Computed values

Ba2ZnO3 (C2/c, no. 15), Ba antisite on the Zn site (Ba_Zn), growth conditions giving the lowest defect formation energy by r2SCAN with HSE06 band edges (remark: further charges may be stable) → formation energy with Fermi level in mid gap 2.35 eV
Zr2Ir2Sn (P4/mbm, no. 127) by r²SCAN → quadrupole coupling size (Ir) 305 MHz, highest NQR line (Ir) 175 MHz